Calculations on interstitial Co in amorphous Al2O3 (charge 0, mean over cells) with DFT-r2SCAN (remark: a learned potential made the glass) yield a Q_Bader(Co) at the initial minimum of the migration path of 0.07 e, a total magnetic moment in the initial state of migration of 1.5 μ_B, a shortest interatomic distance to Co in the initial state of migration of 1.92 angstrom and a network deformation energy of the glass in the initial configuration of the diffusion hop of 2.36 eV.
With r2SCAN on HSE06 geometries, we obtain for a vacancy of Al in alpha-Al2O3 in R-3c (charge 0, spin 3/2, about C3 symmetry, nucleus: Al with 6 O at 1.76 to 2.08 Å, 1.94 Å from the atom with the most spin, mean of 3 alike) (remark: the ground state is unsure; the isotropic part lacks core polarization) an isotropic hyperfine parameter a for ²⁷Al of -5.66 MHz and a b(²⁷Al) = (A∥ − A_iso)/2 of 0.35 MHz.
Calculations on the band of the twist of NH2 bonded to Al and N (mixed with the rock of NH2 bonded to Al and N; one mode per cell) at the reacting site after the step N2H4(g) → N2H3* + H* (at two bonded surface atoms (bare Al and bare N)) on clean AlN(10-10) (1.2 nm² cell) with rev-vdW-DF2 (remark: the product may have lower forms) yield a harmonic frequency of 1225 1/cm.
With DFT-r2SCAN, we obtain for an O atom (neighbours Ga at 1.84 Å (which has 4 O), Zn at 1.94 Å (3 O), In at 2.10 Å (6 O); 2.87 Å from the defect) at interstitial H (charge -1; as H on metal; nearest metals Zn at 1.6 Å, Zn at 1.7 Å, In at 2.6 Å, Ga at 2.9 Å and Zn at 3.2 Å) in amorphous indium gallium zinc oxide with an atomic ratio of In:Ga:Zn = 2:1:1 (remark: such values missed their lab check; a learned potential made the glass; usually not the lowest form at this charge; includes a lasting rearrangement of the glass; the sign means little, as η is near 1) a C_Q(¹⁷O) of 4.26 MHz and an EFG tensor asymmetry of 0.94.
Calculations on pseudomorphic Pt on Ag(110) with rev-vdW-DF2 (remark: the same calculation in r2SCAN+rVV10 missed its lab check on wetting; two layers have merged into one denser, buckled layer) yield a layer-resolved formation energy per atom, ML 2, relative to unstrained bulk metal of -0.11 eV and a layer-resolved formation energy per atom, ML 3, relative to unstrained bulk metal of 0.24 eV.
With DFT-HSE06, we obtain for an O atom (bonded to 3 Al at 1.77 to 1.97 Å; 4.0 Å into the amorphous Al2O3 from the interface) in a stack of all-amorphous Al2O3-on-InGaZnO4 stack (remark: one small model of the interface) a net charge on O from ground-state IAO population analysis of -0.88 e.
With r2SCAN-D4/SMD//B3LYP-D4, we obtain for SiF3–OSiH3 + H3O⁺(aq) (Si–O acid hydrolysis, SiO2 cluster model) (3 further explicit waters, etchant at 1 mol/L, associative path) (remark: this method missed its lab check; probably too high, as the hydronium must stay beside the bond) a maximum Gibbs energy rise from the reactants or any minimum to a later transition state at 25 °C of 60.6 kJ/mol and a log₁₀(k_TST/s⁻¹) per bond (25 °C, [etchant] = 1 M) of 2.2.
Calculations on the gas-phase reaction SiMe3(NEt2) + NH3 → SiMe3(NH2) + HNEt2 with transition-state theory on PBE0-D3(BJ) (remark: not checked against measurements; the barrier from the reactants' complex may be much higher) yield a log10(k_obs/s⁻¹) under pseudo-first-order conditions, 100 Pa co-reactant, 200 °C of -13.1, a log10(k_obs/s⁻¹) under pseudo-first-order conditions, 100 Pa co-reactant, 300 °C of -10.5 and a log10(k_obs/s⁻¹) under pseudo-first-order conditions, 100 Pa co-reactant, 400 °C of -8.6.
With DFT (LDA), we obtain for Hf-doped wurtzite Al0.75Sc0.25N with Hf on 6.25% of cation sites and charge-compensating vacancies on 2.08% of cation sites ((0001) film at -3% biaxial strain, one quasi-random Al32Sc12Hf3N48 cell) (remark: the same calculation in r2SCAN+rVV10 missed its lab check) a basal-plane high-frequency permittivity ε∞,11, 3 ∥ c of 5.38 and an ε∞,∥ of 5.69.
With DD-PBE0 on HSE06 geometries, we obtain for a Sb-for-Ga substitution in InGaZnO4 in No. 10 (Ga and Zn ordered in rows, charge +1, spin 1/2, about Cs symmetry, nucleus: O with 1 Ga at 1.91 Å, 2 Zn at 2.06 Å and 1 Sb at 2.15 Å, 2.15 Å from the atom with the most spin) (remark: this charge is never the stable one) a ¹⁷O A_iso of -72.9 MHz, an anisotropic ¹⁷O hyperfine coupling constant b (A∥ = a + 2b) of -10.5 MHz, a quadrupolar coupling constant χ of oxygen-17 of -2.33 MHz and a N↑ − N↓ in the atom's Voronoi cell of 0.070 electrons.
With DD-r2SCAN, we obtain for Tc on a lattice site in Si-I (in its lowest form at each charge) a diagonal component of the isotropic elastic dipole tensor, P11 = P22 = P33 (charge state -1, EF at VBM, positive for lattice expansion) of -0.3 eV.
With PBE0-D3(BJ)//ωB97X-D3(BJ), we obtain for the CF3S⁺ (rearranged) + H + 2e⁻ channel in the electron ionization of gas-phase CF3SH (parent molecule: trifluoromethanethiol) (remark: not checked against measurements) a thermodynamic threshold (T = 0 K) of 13.10 eV.
Calculations on an In atom (neighbours O at 2.14, 2.16, 2.16, 2.17 and 2.27 Å; nearest metal Zn at 3.00 Å; 3.46 Å from the defect) at interstitial H (charge 0; as H on metal; nearest metals Zn at 1.8 Å, Zn at 1.8 Å, In at 2.1 Å, Zn at 2.9 Å and In at 3.5 Å) in amorphous indium gallium zinc oxide with an atomic ratio of In:Ga:Zn = 5:1:6 with LAK on r2SCAN geometries (remark: a learned potential made the glass; the structure isn't a minimum in HSE06; this form is never the stable one in HSE06) yield a local s spin magnetization inside the PAW sphere of -0.002 electrons, an atomic p spin population (PAW sphere) of -0.002 electrons and a local d spin magnetization in the PAW sphere of 0.000 electrons.
Calculations on the etch step (*O)SiF3 + H2O(g) → *OH + SiF3(OH)(g) (H2O breaking the last Si-O back bond; once the site has reacted with 2 HF) on F-terminated α-cristobalite SiO2(101) (4.9 F nm⁻²) (1.63 nm² cell) with r2SCAN+rVV10 (remark: this method missed its lab check on barriers) yield a ΔE‡ relative to the adsorbed reactants of 1.35 eV, an energy of the transition state with respect to the infinitely separated reactants of 0.74 eV and a reverse barrier from the adsorbed products of 1.14 eV.
With RPBE on rescaled r2SCAN geometries, we obtain for an extra O atom in amorphous Ru37Ta37N26 (in one cell, at the highest saddle of the easiest endless path, with nearby atoms Ta 2.02, Ru 2.03, Ru 2.05, Ta 2.16, Ta 2.53 Å away, without zero-point energy) (remark: not checked against measurements; for H in metallic glasses such barriers are mostly above the measured ones; a learned potential made the glass) a per-atom activation energy of the permeation coefficient with spin-triplet O2 gas as the reference of -0.41 eV and an activation energy for diffusion Qd of 2.27 eV.
With r2SCAN+rVV10, we obtain for the reaction Si-O + NH3 → Si-NH2 + H-O of one molecule with one Si-O bond in amorphous Si-O-C network in which 9% of the atoms are C and none are H (model stoichiometry Si42C10O64) (at one 1.66 Å bond picked as typical, with the attacked Si bonded to 3 O and 1 C, and the leaving O to 2 Si at an angle of 129° to the bond, in the product) (remark: the glass is a bond-switching model) a separation between the Si under attack and the departing O of 3.12 angstrom, a distance from the molecule-derived N to the attacked Si site of 1.72 angstrom, a r(N_mol···H_transferred) of 1.48 angstrom and an O(leaving)–H(transferred) distance of 1.01 angstrom.